First-principles data

Q: What does rVV10 give for Fe₂MnPt₃Ni₂ [Pmmm] (remark: not the ground state; doubtful: it includes the strain energy of another functional's geometry)?
A: The formation energy per atom is -0.09 eV atom⁻¹.

Q: What does PET-OMAD-S (machine-learned potential) give for ScInAl₂N₄ [I4̄]?
A: The mean atomic volume is 12.5 Å3/atom.

Q: What does DFT-PBEsol give for ZnGaAlO₄ [R3m] ([112̄0], [11̄00] shear strain component = +3.38%)?
A: The strain energy per atom is 1.803 meV/atom and the σ_shear is 1.646 GPa.

Task: estimate the DFT-PBEsol result for Ca2ZrSnO6 [P4/mmm] (remark: doubtful: it includes the strain energy of another functional's geometry).
Answer: formation energy per atom -2.69 eV atom⁻¹

Task: estimate the rev-vdW-DF2 result for HgAsNI2 [Amm2].
Answer: computed bandgap 1.05 eV

Q: What does DFT-PBE give for rutile MgF₂ (uniaxial strain ε = -0.8% along [110])?
A: The average electron effective mass is 0.53 m0.

Q: What does EAM (force field) give for FeCo₂Ni [R3̄m]?
A: The G_VRH is 57.09 GPa, the Young's modulus (Voigt–Reuss–Hill average) is 153.5 GPa, the C11 is 280.6 GPa, the C12 is 121.6 GPa, the C13 is 92.32 GPa and the C33 is 304.7 GPa.

Task: estimate the PBE+U result for KYHf₂O₆ [I4̄2m].
Answer: average electron effective mass 1.39 m0

Task: estimate the DFT-PBE result for MnNiCl₄ [Cmmm] ([001], [010] shear strain component = +1.5%).
Answer: mean nearest-neighbour distance 2.429 Å, shortest Mn nearest-neighbour distance 2.460 Å and distance from Mn to its farthest first-shell neighbor 2.547 Å

Q: What does DFT (LDA) give for W₃MoSe₄Te₄ [Pmm2] (uniaxial strain ε = +1% along [001])?
A: The computed bandgap is 0.64 eV.

Q: What does DFT-PBEsol give for GaP [R3̄m] (+1.5% biaxial strain parallel to (0001))?
A: The out-of-plane strain normal to (0001) is -0.469 %.

Q: What does DFT-PBEsol give for Na₂PbClF₆ [Fm3̄m]?
A: The lowest zone-centre optic mode frequency (negative when imaginary) is -115.8 cm-1.

Task: estimate the DFT-PBEsol result for thortveitite-type Mg2As2O7 [C2/m] (-1.6% uniaxial strain along [100]).
Answer: strain energy per atom 0.930 meV/atom and axial stress under uniaxial loading (tensile positive) -1.374 GPa

Q: What does RPBE give for BaCd₂S₃ [Cmmm] (P = 2 GPa)?
A: The mean atomic volume is 28.4 Å3/atom.

Q: What does DFT (LDA) give for ScZr₂C₃ [I4/mmm] (+4.5% biaxial strain parallel to (110))?
A: The out-of-plane strain normal to (110) is -1.881 %.

Task: estimate the DFT (LDA) result for YScCo₂Ga₁₀ [Pmmm].
Answer: mass per unit volume 7.235 g cm⁻³, mean nearest-neighbour distance 2.513 Å, a-axis lattice constant 4.069 Å, cell length b 6.573 Å, unit-cell parameter c 8.143 Å and mean distance d_avg of the 8 nearest atoms from the Co site 2.399 Å

Q: What does DFT-PBEsol give for Cs2SnF6 [Fm-3m] (at 5 GPa)?
A: The a-axis lattice constant is 8.545 Å, the mass per unit volume is 5.307 g cm⁻³, the mean nearest-neighbour distance is 2.213 Å and the mean distance d_avg of the 6 nearest atoms from the Sn site is 1.981 Å.

Task: estimate the r²SCAN+rVV10 result for SnMoSSe₃ [P3m1].
Answer: electronic density of states near the Fermi level (within about 0.2 eV) 0.294 states/eV per atom

Q: What does CHGNet 0.3.0 (machine-learned potential) give for Pb₄Mg₄S₇Se [Cm] (-1% biaxial strain parallel to (100)) (remark: doubtful: it relaxed to a cell whose proportions differ from the given one's by over 8%)?
A: The strain energy per atom is 0.270 meV/atom and the mean biaxial stress (tension positive) is -0.150 GPa.

Task: estimate the SCAN result for HfVO4 [Pmn21] (remark: doubtful).
Answer: directionally averaged hole effective mass (harmonic mean) 3.784 m0

Q: What does DFT-PBEsol give for L12 AgAu₃ [Pm3̄m]?
A: The B0 is 161 GPa.

Task: estimate the PET-MAD-S 1.6 (machine-learned potential) result for CsKCa₂Sb₂ [Pmmm].
Answer: lowest zone-centre optic mode frequency (negative when imaginary) 22.82 cm-1

Q: What does DFT-r2SCAN give for TcO3 [Pm-3m]?
A: The mean carrier speed at the Fermi energy is 7.743 10⁵ m/s, the G_VRH is 127.4 GPa, the Young's modulus (Voigt–Reuss–Hill average) is 323.9 GPa, the C11 is 596.0 GPa, the C12 is 55.52 GPa and the C44 is 72.91 GPa.

Measurements on unstrained WS2 (P63/mmc) find a band gap of 1.4 eV (bulk, indirect).
Task: estimate the HSE06@PBE result for 2H-WS2 [P63/mmc] (-0.75% uniaxial strain along [11-20]).
Answer: computed bandgap 1.48 eV